Simulation summary

transition-state theory on optB88-vdW//r2SCAN+rVV10 predicts that the reaction O-H* + Mo(PhEt)2 → O-Mo(PhEt)(PhEt·H)* (Mo(PhEt)2 = bis(ethylbenzene)molybdenum) at a full inhibitor layer of trimethoxy(propyl)silane (bound by Si(nPr)(OMe)3 + H* → SiC5H13O2* + CH4O; 2.8 per nm²), less one molecule per cell, on a-SiO₂ with an OH site density of 4.1 sites/nm² (1.45 nm² slab cell, gas phase at 10 Pa) (remark: not checked against measurements; a spectator ligand has slipped on or left its metal; an unconfirmed saddle; one patch of a glass that a learned potential made; the slab has a lower form; with estimated vibrations) has a log10 of the rate constant of the reverse reaction in s⁻¹ at 250 °C of 8.8.
PBEsol ΔSCF on r2SCAN geometries predicts that the F-F pair (Fᵢ–F(O)) in InGaZnO₄ (P2/m) (Ga and Zn ordered in rows, charge 0, on the O site with 2 Ga at 1.89 to 1.90 Å and 2 Zn at 1.99 to 2.34 Å, atom: F with 2 Ga at 1.83 to 1.98 Å and 1 F at 2.24 Å, part of the defect) (remark: such values missed their lab check, which had only other elements) has a F 1s XPS chemical shift vs. F on the O site (q = +1) of -0.55 eV.